Computed values

crystal; symmetry; case; theory; result; measured
CdHgS₂(112̄0); R3m, No. 160; 4.1 Å thick layer; HSE06@PBE; calculated smallest direct gap 2.486 eV; -
L12 TaCo3; Pm-3m; (111) surface, 8.3 Å film; DFT-PBE; density of states within about 0.2 eV of the Fermi level 1.584 states/eV per atom; -
BaPbTi2O6; I4mm; -; DFT-PBE; highest zone-centre vibration of the computed cell 786.8 cm⁻¹; -
AsIn₃PSb(100); Imm2, No. 44; 8.7 Å thick layer; r²SCAN+rVV10; electron affinity 4.00 eV; -
Pb₅Se₃Te₂(100); C2/m, No. 12; 6.4 Å thick layer; PET-OMAD-S (machine-learned potential); surface energy 0.49 J/m²; -
InP(110); -; 8.4 Å thick layer; HSE06@PBE; calculated band gap 1.93 eV; bulk InP (zincblende, F-43m): band gap = 1.34 eV (300 K, direct)
MgGa3; P63/mmc; neutral H interstitial, 24-atom cell; DFT-r2SCAN; largest shift of a host atom 0.502 Å; -
SnSi3; R3m; P substituting for Si (next to 3 Si and 1 Sn), under +3% of biaxial strain in the (0001) plane ({111} on the underlying cubic axes), 1 in 21; MACE-MPA-0 (machine-learned potential); substitution energy 0.07 eV; -